Simulation summary

crystal	system	theory	remark	result
gas-phase reaction Y(OEt)3 → YH(OEt)2 + MeCHO	-	ωB97M(2)//PBE0-D3(BJ)	not checked against measurements; the saddle lies below the separated products	one-step enthalpic barrier at 298 K 144.6 kJ/mol
gas-phase abstraction Ir(MeCp)(cod) + CH3 → Ir(cyclo[CH2CH2CHCHCH2CHCHCH])(MeCp) + CH4	cod: 1,5-cyclooctadiene	PBE0-D3(BJ)//ωB97X-D3(BJ)	the same calculation in ωB97M-V missed its lab check on activation energies	298 K activation enthalpy for the doublet channel measured from the separated-reactant asymptote 20.0 kJ/mol
gas-phase reaction Sn(tBu)(NMe2)3 + H2O → Sn(NMe2)3(OH) + isobutane	-	ωB97M-V//PBE0-D3(BJ)	not checked against measurements; the barrier from the reactants' complex may be much higher	one-step activation enthalpy at 298 K relative to the separated reactants 152.0 kJ/mol; GTS − ΣG(separated reactants) at 298 K and 1 bar, one step 200 kJ/mol; GTS − ΣG(separated reactants) at 500 K and 1 bar, one step 232 kJ/mol; GTS − ΣG(separated reactants) at 700 K and 1 bar, one step 263 kJ/mol
gas-phase reaction SiH3OC(CF3)(CHC(CF3)(O)) → SiHOC(CF3)(CHC(CF3)(O)) + H2	-	ωB97M(2)//ωB97M-V	the same calculation in ωB97M-V missed its lab check on main-group barriers	enthalpy barrier at 298 K for one step 268.7 kJ/mol
gas-phase reaction Rh(allyl)(chd) + H2 → RhH(chd) + propene	chd: 1,3-cyclohexadiene	ωB97M-V//PBE0-D3(BJ)	not checked against measurements; a lower saddle may have been missed; oxidative addition wasn't searched	one-step activation enthalpy at 298 K relative to the separated reactants 179.1 kJ/mol; GTS − ΣG(separated reactants) at 298 K and 1 bar, one step 213 kJ/mol; GTS − ΣG(separated reactants) at 500 K and 1 bar, one step 236 kJ/mol; GTS − ΣG(separated reactants) at 700 K and 1 bar, one step 261 kJ/mol
the gas-phase oxidative addition Ir(acac)(cod) + HI → IrH(acac)(cod)I	acac: acetylacetonate, cod: 1,5-cyclooctadiene	PW6B95-D3(BJ)//ωB97X-D3(BJ)	the same calculation in ωB97M-V missed its lab check on activation energies	enthalpy of activation at 298 K (singlet pathway, from separated reactants) -19.0 kJ/mol
gas-phase silylation Ru(EtCp)(dmpd) + SiH4 → Ru(SiH3)(dmpd) + EtCpH	EtCpH: 1-ethylcyclopentadiene, dmpd: 2,4-dimethylpentadienyl	PW6B95-D3(BJ)//ωB97X-D3(BJ)	not checked against measurements; the saddle lies below the separated products; part of the path wasn't followed, so the barrier may be higher	enthalpy of activation at 298 K (singlet pathway, from separated reactants) 138.6 kJ/mol
gas-phase reaction Al(OtBu)3 → Al(OH)(OtBu)2 + Me2C=CH2	-	r2SCAN-D4//PBE0-D3(BJ)	not checked against measurements	one-step enthalpic barrier at 298 K 226.4 kJ/mol
the gas-phase reaction ZnCp2 + H2O → ZnCp(OH) + CpH	-	CCSD(T)//PBE0-D3(BJ)	not checked against measurements; the barrier from the reactants' complex may be much higher	one-step activation enthalpy at 298 K relative to the separated reactants 35.8 kJ/mol
gas-phase abstraction Ru(CH2CHCHCH2)(PhEt) + Cl → Ru(cyclo[C(CH2CH2)CHCHCHCHCH])(CH2CHCHCH2) + HCl	PhEt: ethylbenzene	r2SCAN-D4//ωB97X-D3(BJ)	the same calculation in ωB97M-V missed its lab check on activation energies; the saddle lies below the separated products	298 K activation enthalpy for the doublet channel measured from the separated-reactant asymptote -46.5 kJ/mol
gas-phase reaction HfI4 + cyclo[CH2SiH2CH2SiH2] → Hf(CH2SiH2CH2SiH2I)I3	second reactant: a molecular model of a carbosilane ring of two Si; surface modeled: a low-k organosilicate	ωB97M-V//ωB97X-D3(BJ)	not checked against measurements; another of the model's groups binds in the highest saddle, which may lie too low	enthalpy of activation at 298 K (singlet pathway, from separated reactants) 88.9 kJ/mol
the gas-phase reaction Lu(NEtMe)3 → LuH(NEtMe)2 + MeN=CHMe	-	ωB97M-V//PBE0-D3(BJ)	not checked against measurements; the saddle lies below the separated products	one-step enthalpic barrier at 298 K 80.3 kJ/mol; ΔG‡ (298 K, 1 bar), one step 80 kJ/mol; ΔG‡ (500 K, 1 bar), one step 79 kJ/mol; ΔG‡ (700 K, 1 bar), one step 78 kJ/mol